Simulation summary

- Cl₆Ga₃In₃Se₅Te [P1]: Meep, on r²SCAN with the gap of HSE06 polarization contrast ratio of the wire grid at a wavelength of 193 nm 48.7 dB, transmittance of the wire-grid polarizer at 193 nm 27 %
- Nb₄Ni₄O₂₄Sb₃Ta [P1], gap: HSE06, wavelength: 193, period: 100, width: 30, height: 150: Meep, on r²SCAN+U with the gap of HSE06 polarization contrast ratio of the wire grid at a wavelength of 193 nm 47.1 dB, transmittance of the wire-grid polarizer at 193 nm 27 %
- CaGa₂N₂ (calcium gallium nitride) [R3̄m]: Meep, on r²SCAN with the gap of HSE06 polarization contrast ratio of the wire grid at a wavelength of 193 nm 32.6 dB, transmittance of the wire-grid polarizer at 193 nm 24 %
- Pb3MoO6 [Pnma]: Meep, on r²SCAN with the gap of HSE06 polarization contrast ratio of the wire grid at a wavelength of 193 nm 42.1 dB, transmittance of the wire-grid polarizer at 193 nm 27 %